Simulation summary

PBEsol on HSE06 geometries run on rutile SnO2 (P42/mnm), Al on Sn's site next to F on O's site, charge +1, spin 1/2, about Cs symmetry, nucleus: F with 2 Sn at 2.18 to 2.19 Å and 1 Al at 2.21 Å, part of the defect, 2.98 Å from the atom with the most spin (remark: in a test radical the isotropic part was over 25% off the all-electron value) finished: isotropic ¹⁹F hyperfine coupling a = -5.31 MHz, axial ¹⁹F hyperfine coupling b (A∥ = a + 2b) = -0.38 MHz
PBEsol on HSE06 geometries run on zircon (ZrSiO4), F–H complex (F_O–H_i), charge +1, spin 1/2, about C1 symmetry, nucleus: F with 1 Si at 1.66 Å and 2 Zr at 2.35 to 2.54 Å, part of the defect, 2.35 Å from the atom with the most spin (remark: this charge is never the stable one; in a test radical the isotropic part was over 25% off the all-electron value) finished: isotropic ¹⁹F hyperfine coupling a = 101 MHz, axial ¹⁹F hyperfine coupling b (A∥ = a + 2b) = 11.9 MHz
HSE run on m-zirconia, F–Ga complex (F_O–Ga_Zr), charge +1, spin 1/2, on the O site with 3 Zr at a mean 2.09 Å, about C1 symmetry, nucleus: F with 2 Zr at 2.10 to 2.12 Å and 1 Ga at 2.40 Å, part of the defect, 2.78 Å from the atom with the most spin (remark: a lower, rearranged state exists; in a test radical the isotropic part was over 25% off the all-electron value) finished: isotropic ¹⁹F hyperfine coupling a = -3.18 MHz, axial ¹⁹F hyperfine coupling b (A∥ = a + 2b) = 4.19 MHz
DD-PBE0 on HSE06 geometries run on theta-Al2O3 (C2/m), F on O's site next to Hf on Al's site, charge -1, spin 1/2, on the O site with 3 Al at a mean 1.83 Å and the Al site with 6 O at a mean 1.93 Å, about C1 symmetry, nucleus: F with 2 Al at 1.88 to 1.93 Å and 1 Hf at 2.20 Å, part of the defect, 2.2 Å from the atom with the most spin finished: isotropic ¹⁹F hyperfine coupling a = 44.6 MHz, axial ¹⁹F hyperfine coupling b (A∥ = a + 2b) = 34.5 MHz, net spin on the atom (in its Voronoi cell) = 0.053 electrons